Computed values

Ti3PdIn2 in P4/mmm; r2SCAN; volume per atom 18.0 Å^3/atom
Al1 S2 Te1 in R-3m, rhombohedral; r2SCAN; bare intraband plasma frequency ħω_p 4.18 eV; smallest eigenvalue of the unscreened plasma frequency tensor 1.26 eV; lowest plasmon excitation energy 2.59 eV; interband absorption onset energy 1.01 eV; width of the transparent window on the high-energy side of the plasmon 0.00 eV; solar absorptivity of the opaque material 52 %
Rb2LiYbCl6 in Fm-3m; r2SCAN+rVV10; theoretical bandgap 0.66 eV
Bi2Sn3S6 (bismuth tin sulfide) in C2/m, monoclinic; r2SCAN+rVV10; effective mass of holes at 7° to the a-axis 0.19 m0; hole mass along the b-axis 0.21 m0; mh at 7° to the (001) plane normal 0.54 m0
intermetallic MnAu8Ga2 in C2/m, monoclinic; r2SCAN; 4p orbital population per Ga atom (occupied states) 2.5; DOS-weighted average of E − EF over occupied Ga 4p states -4.43 eV
CaScIn in P63/mmc; r2SCAN; plasma frequency ωp 1.68 eV; rms band velocity at the Fermi level 4.31 ×10⁵ m/s; ρλ 76.4 ×10⁻¹⁶ Ω m²; min. plasma freq. 1.67 eV; maximum plasma frequency 1.70 eV; figure of merit ρλ along the optimal transport axis 72.8 ×10⁻¹⁶ Ω m²
Nb2P4O15 in P21; r2SCAN; bulk modulus B0 40 GPa
intermetallic MgRuIn in Cmcm, orthorhombic; r2SCAN; absorption cross section per unit volume of a small sphere in water from 400 to 700 nm 14 μm²/μm³; absorption cross section per unit volume of a small sphere in water from 700 to 1350 nm 6.1 μm²/μm³
intermetallic HfSnBi in P4/nmm, tetragonal; r2SCAN+rVV10; DOS-weighted average of E − EF over occupied Bi 6s states -10.81 eV; 6p orbital population per Bi atom (occupied states) 3.4; DOS-weighted average of E − EF over occupied Bi 6p states -2.54 eV
intermetallic LaMgSn in P63/mmc, hexagonal; r2SCAN; lightness (L*) 75; colour parameter a* 3; yellowness (b*) 3; CIELAB chroma C* 4
RbMgNpTe3 (rubidium magnesium neptunium telluride) in Cmcm, orthorhombic; r2SCAN+rVV10; conduction-band effective mass 3.60 m0
intermetallic CaAg in Cmcm, orthorhombic; r2SCAN; bare intraband plasma frequency ħω_p 5.05 eV; smallest eigenvalue of the unscreened plasma frequency tensor 4.45 eV; lowest plasmon excitation energy 4.05 eV; width of the transparent window on the high-energy side of the plasmon 0.00 eV; LSPR quality factor −ε′/ε″ (λ = 633 nm) 1.2; solar absorptivity of the opaque material 28 %
WCr4 in I4/m; r2SCAN; E_f 0.12 eV/atom
KGaCl4 (potassium gallium chloride) in Pnna, orthorhombic; r2SCAN+rVV10; second-order elastic constant C11 31.8 GPa; second-order elastic constant C12 12.5 GPa; second-order elastic constant C13 8.8 GPa; second-order elastic constant C22 20.3 GPa; second-order elastic constant C23 5.4 GPa; second-order elastic constant C33 28.2 GPa
FeZrF6 (iron zirconium fluoride) in Immm, orthorhombic; HSE06; theoretical smallest valence-to-conduction band separation at the same k-point 3.82 eV
intermetallic FeNi5Al2 in Pbam, orthorhombic; r2SCAN; modulus of elasticity in shear 89.4 GPa; Young's modulus E 232 GPa; Poisson's ratio 0.30; volumetric mass density 7.46 g/cm3; hydrostatic bulk modulus 194 GPa; universal anisotropy 1.4
CaLaPuO6 in P-31c; r2SCAN; net magnetization 0.00 μ_B/atom
K2RuO3 (potassium ruthenium oxide) in P63/m, hexagonal; r2SCAN; volume per atom 21.1 Å^3/atom
BaMn3(P2O7)2 in P21/c; r2SCAN+U; saturation magnetization 0.21 T
Ti4Fe2Si5 in Ibam; r2SCAN; avg. Bader charge (Ti) 1.22 e; avg. Bader charge (Fe) 0.02 e; avg. Bader charge (Si) -0.98 e
intermetallic Ni5Al6 in Immm, orthorhombic; r2SCAN; E_f -0.64 eV/atom
Rb3ReH8 (rubidium rhenium hydride) in I-42m, tetragonal; r2SCAN; theoretical smallest valence-to-conduction band separation at the same k-point 2.56 eV; theoretical band gap including spin-orbit coupling 2.56 eV
Ge3 Sc8 Se1 Te4 in R-3m, rhombohedral; r2SCAN; volume per atom 23.2 Å^3/atom
intermetallic FeRhAu in Cmcm, orthorhombic; r2SCAN; E_f -0.05 eV/atom
Ag5 Se2 Te2 in C2/m, monoclinic; r2SCAN+rVV10; mean imaginary part of the interband dielectric function from 800 to 2500 nm 13
intermetallic Sc6Mn2Zn in Immm, orthorhombic; r2SCAN; average Bader volume of Sc 15.7 Å3; average Bader volume of Mn 30.0 Å3; average Bader volume of Zn 34.5 Å3
Ti10NiSnSb4 (titanium nickel tin antimonide) in I422, tetragonal, 121Sb Mössbauer resonance; r2SCAN; Sb Mössbauer shift δ (w.r.t. InSb) 2.28 mm/s; nuclear quadrupole coupling constant of antimony -5.51 mm/s; electric field gradient Vzz at Sb 12.6 ×10²¹ V/m²; η of the EFG at Sb 0.70
intermetallic ScCu4ZnAl2 in P4/mmm, tetragonal; r2SCAN; E_f -0.25 eV/atom
intermetallic Y3Mg3Pd2Cu in P-62m, hexagonal; r2SCAN; plasma frequency ωp 3.68 eV; rms band velocity at the Fermi level 3.83 ×10⁵ m/s; ρλ 15.5 ×10⁻¹⁶ Ω m²; min. plasma freq. 2.90 eV; maximum plasma frequency 4.88 eV; figure of merit ρλ along the optimal transport axis 8.77 ×10⁻¹⁶ Ω m²
C13H13Cl4N2OSb in P-1, triclinic; r2SCAN+rVV10; avg. Bader charge (N) -1.33 e; avg. Bader charge (H) 0.16 e; avg. Bader charge (Sb) 1.69 e; avg. Bader charge (C) 0.20 e; avg. Bader charge (O) -1.18 e; avg. Bader charge (Cl) -0.63 e
intermetallic Sc12Cu6Sn in Im-3, cubic; r2SCAN; interband part of Im ε(ω) at a photon energy of 3 eV 6.3; interband part of Im ε(ω) at a photon energy of 5 eV 8.3
ZnHfN2 (zinc hafnium nitride) in I-42d, tetragonal; r2SCAN; theoretical smallest valence-to-conduction band separation at the same k-point 3.09 eV; theoretical band gap including spin-orbit coupling 2.51 eV